compound, space group, method, formation enthalpy [eV/atom]
K2LiCoH6, R-3m, r²SCAN+rVV10, -0.36
TlB4N4, P2/m, r²SCAN+rVV10, -1.18
Li3MgSbO5, P-1, r2SCAN, -2.23
NaLi2YP2, P-3m1, r²SCAN+rVV10, -1.08
Ba2Y3Te4F2, P-3m1, r²SCAN+rVV10, -2.35
Ac2Cu2O5, Ima2, r²SCAN+U, -2.40
ordered Mg0.5Cd0.5Se0.25S0.75, R3m, r2SCAN, -1.20
Lu2BiGa3Mo2O12, I41/acd, r²SCAN+U, -2.48
ErSiS, P3m1, r2SCAN, -1.45
pyrochlore Tb2Hf2O7, -, r2SCAN, -3.85
LaSbSiO6, P312, r2SCAN, -2.69
Gd5Y3O12, I212121, r2SCAN, -3.78